According to PBEsol, orthorhombic Ag<sub>2</sub>HgSiO<sub>4</sub> (No. 31) (remark: without LO-TO splitting) has a highest optical phonon frequency at Γ of 851 cm-1.

At the HSE06 level, MgCdSi2P4 (I-4) shows a volume of 21 Å³ per atom.

According to PET-OMat-S (machine-learned potential), orthorhombic Pb<sub>2</sub>SnS<sub>3</sub> (No. 59) has a volume of 27 Å³ per atom.

According to HSE06, cubic NaLaOsH<sub>6</sub> (No. 216) has a min. optical phonon freq. at Γ (imag. as negative) of 136.2 cm-1.

According to PET-OMat-S (machine-learned potential), tetragonal CuPt (No. 129) has a ΔH<sub>f</sub> of -0.1 eV atom⁻¹.

At the PBEsol level, tetragonal Sc<sub>2</sub>TiGa (No. 123) shows a (ρλ)_avg over directions of 12.13 10⁻¹⁶ Ω m², a basal-plane ρλ of 10.15 10⁻¹⁶ Ω m², a ρ<sub>0</sub> × λ (∥ c) of 19.89 10⁻¹⁶ Ω m², a ν<sub>H</sub> of 0.258, a polycrystalline longitudinal sound velocity of 5.756 km/s and an aggregate shear-wave velocity V<sub>S</sub> of 3.289 km/s.

At the PET-MAD-S 1.6 (machine-learned potential) level, monoclinic MgZnZrTiN<sub>4</sub> (No. 10) shows an incompressibility of 190 GPa.

At the r2SCAN+D3(BJ)-ATM level, Y2AuCu (P4/mmm) shows a ΔH<sub>f</sub> of -0.6 eV atom⁻¹.